First-principles data

Q: What does PBEsol ΔSCF on r²SCAN+rVV10 geometries give for a Cl atom (bonded to In; one of 3 alike) of intact adsorbed InCl3 on α-cristobalite SiO2(101) with 2.4 OSiMe3 and 2.4 OH per nm² (coverage 0.61 per nm²) (remark: its lab check passed, but had no case like this; one of several forms of this termination)?
A: The core-level Cl 2p3/2 binding energy (from the vacuum level of the adsorbate-free surface, calibrated to one measured line) is 203.99 eV.

Q: What does r²SCAN ΔSCF on r²SCAN+rVV10 geometries give for a Cl atom (bonded to Ta; Cl-Ta 2.29 Å; one of 2 alike) of intact adsorbed TaCl5 on fluorinated monoclinic HfO2(-111), with 18.3 F per nm² (coverage 0.76 per nm²) (remark: its lab check passed, but had no case like this; the surface is metastable, as it has a lower form; partly dissociated, with a bond stretched by over 18%; a bond of the surface opens)?
A: The core-level Cl 2p3/2 binding energy (from the vacuum level of the adsorbate-free surface, calibrated to one measured line) is 205.86 eV.

Q: What does HSE06 ΔSCF on r²SCAN+rVV10 geometries give for a Cl atom (bonded to Zr; one of 4 alike) of intact adsorbed ZrCl4 on Si(100)-(2×1), with one F on each dimer atom (coverage 0.85 per nm²) (remark: its lab check passed, but had no case like this; at best metastable, as a reacted form is lower)?
A: The core-level Cl 2p3/2 binding energy (from the vacuum level of the adsorbate-free surface, calibrated to one measured line) is 204.90 eV.

Q: What does r²SCAN ΔSCF on r²SCAN+rVV10 geometries give for a surface Cl atom (bonded to Ga of the adsorbate; 0.6 Å below the adsorbate-free surface's top heavy atom) beside reacted GaEt3 (split into C4H10ClGa (with Cl from the slab, on Cl) and C2H5 (on Ge)) on Si0.5Ge0.5(100)-(2×1), with one Cl on each dimer atom (coverage 0.82 per nm²) (remark: its lab check passed, but had no case like this; one random arrangement of the alloy; other products may be lower)?
A: The core-level Cl 2p3/2 binding energy (from the vacuum level of the adsorbate-free surface, calibrated to one measured line) is 203.75 eV.

Q: What does PBEsol ΔSCF on r²SCAN+rVV10 geometries give for a Cl atom (in Cl3Si; bonded to Si; one of 2 alike) of reacted SiCl4 (split into Cl3Si (on C and Si) and Cl (on Si)) on adsorbate-free 4H-SiC(11-20) surface (coverage 0.93 per nm²) (remark: its lab check passed, but had no case like this; other products may be lower)?
A: The core-level Cl 2p3/2 binding energy (from the vacuum level of the adsorbate-free surface, calibrated to one measured line) is 205.60 eV.

Q: What does r²SCAN ΔSCF on r²SCAN+rVV10 geometries give for a Cl atom (bonded to 3 Ru of the surface; one of 2 alike) of reacted SiMeCl3 (split into CH3ClSi (on O and Ru) and 2 × Cl (on Ru)) on Ru(0001)-(2×2) with 0.25 ML of O in hcp sites (coverage 0.99 per nm²) (remark: its lab check passed, but had no case like this; other products may be lower)?
A: The core-level Cl 2p3/2 binding energy (from the Fermi level, calibrated to one measured line) is 198.46 eV.

Task: estimate the PBEsol ΔSCF on r²SCAN+rVV10 geometries result for a Cl atom (bonded to Cl, and to Zr of the surface; accepting an H bond from O) of intact adsorbed Cl2 on hydroxylated monoclinic ZrO2(-111), with 4.5 bridging OH per nm² (coverage 0.75 per nm²) (remark: its lab check passed, but had no case like this; at best metastable, as a reacted form is lower; a bond of the surface opens; less sure, as electrons probably drifted into a level that the hole pulls down).
Answer: core-level Cl 2p3/2 binding energy (from the vacuum level of the adsorbate-free surface, calibrated to one measured line) 203.49 eV

Task: estimate the r²SCAN ΔSCF on r²SCAN+rVV10 geometries result for a Cl atom (bonded to Al of the surface; accepting an H bond from O) of reacted SiH2Cl2 (split into ClH3OSi (with OH from the slab, with no bond to the surface) and Cl (on Al)) on hydroxylated α-Al2O3(0001), with 5.1 terminal OH and 5.1 bridging OH per nm² (coverage 0.73 per nm²) (remark: its lab check passed, but had no case like this; other products may be lower).
Answer: core-level Cl 2p3/2 binding energy (from the vacuum level of the adsorbate-free surface, calibrated to one measured line) 204.59 eV

Q: What does RPBE ΔSCF on r²SCAN+rVV10 geometries give for a Cl atom (bonded to Si, and to Ta of the surface; one of 3 alike) of intact adsorbed SiHCl3 on clean (100) facet of the cubic polymorph of TaN (distorted structure) (coverage 0.65 per nm²) (remark: its lab check passed, but had no case like this; the thin slab distorts; the surface is metastable, as it has a lower form; partly dissociated, with a bond stretched by over 18%; the slab is probably too thin, so it may be 0.4 eV off; at best metastable, as a reacted form is lower)?
A: The core-level Cl 2p3/2 binding energy (from the Fermi level, calibrated to one measured line) is 199.34 eV.

Q: What does PBEsol ΔSCF on r²SCAN+rVV10 geometries give for a Cl atom (no bond to the surface; accepting an H bond from O) of reacted Cl2 (split into Cl (on Ge) and Cl (with no bond to the surface)) on Ge(100)-(2×1) slab with one OH at the same end of every dimer in a row and one H at the opposite end (coverage 0.78 per nm²) (remark: other products may be lower)?
A: The core-level Cl 2p3/2 binding energy (from the vacuum level of the adsorbate-free surface, calibrated to one measured line) is 201.90 eV.

Q: What does RPBE ΔSCF on r²SCAN+rVV10 geometries give for a Cl atom (bonded to 3 Ir of the surface) of the adsorbed product of the step MoCl5 → MoCl4* + Cl* on Ir(111) (clean surface) (coverage 0.98 per nm²) (remark: its lab check passed, but had no case like this; the product may have lower forms)?
A: The core-level Cl 2p3/2 binding energy (from the Fermi level, calibrated to one measured line) is 198.75 eV.

Q: What does RPBE ΔSCF on r²SCAN+rVV10 geometries give for a Cl atom (bonded to W, and to Si of the surface; one of 2 alike) of intact adsorbed WCl5 on bare NiSi(010), in the setting Pnma, whose b is the shortest axis (coverage 0.89 per nm²) (remark: its lab check passed, but had no case like this; the thin slab distorts; the surface is metastable, as it has a lower form; at best metastable, as a reacted form is lower)?
A: The core-level Cl 2p3/2 binding energy (from the Fermi level, calibrated to one measured line) is 199.14 eV.

Task: estimate the r²SCAN ΔSCF on r²SCAN+rVV10 geometries result for a Cl atom (bonded to Al of the surface) of the adsorbed product of the step TiCl4 → TiCl3* + Cl* on Al(111) (clean surface) (coverage 0.91 per nm²) (remark: its lab check passed, but had no case like this; the product may have lower forms).
Answer: core-level Cl 2p3/2 binding energy (from the Fermi level, calibrated to one measured line) 198.11 eV